defect chalcopyrite HgAl₂Te₄ | r²SCAN with spin-orbit coupling | VBM k-linear spin-splitting strength (r2SCAN+SOC): 0.04 eV Å | valley splitting at the valence band maximum (r2SCAN): 0.000 meV
Hg₂SiTe₄ [I4̄] | r²SCAN with spin-orbit coupling | VBM k-linear spin-splitting strength (r2SCAN+SOC): 0.10 eV Å | valley splitting at the valence band maximum (r2SCAN): 0.000 meV
Li₂HgI₄ [I4̄] | r²SCAN with spin-orbit coupling | VBM k-linear spin-splitting strength (r2SCAN+SOC): 0.05 eV Å | valley splitting at the valence band maximum (r2SCAN): 0.000 meV
TlAgHgI4 [I-4] | r²SCAN with spin-orbit coupling | VBM k-linear spin-splitting strength (r2SCAN+SOC): 0.32 eV Å | valley splitting at the valence band maximum (r2SCAN): 0.000 meV